## Ag3Pt4 [I4/mmm]
HSE06 results
density of states within about 0.2 eV of the Fermi level: 0.554 states/eV per atom

## C4O2Te4 [P2_1/c]
rVV10 results
formation energy: 0.2 eV per atom